Simulation summary

Task: estimate the PET-OMAD-S (machine-learned potential) result for a neutral Al-on-P antisite in Al2PAs (P-4m2) (32-atom cell, from the pure elements).
Answer: formation energy 4.01 eV

Task: estimate the LDA result for a neutral O vacancy (VO) (site 2 of 3) in tetragonal KLaTi2O6 (P4/mmm, tetragonal) (40-atom supercell, elemental reference states).
Answer: formation energy 6.27 eV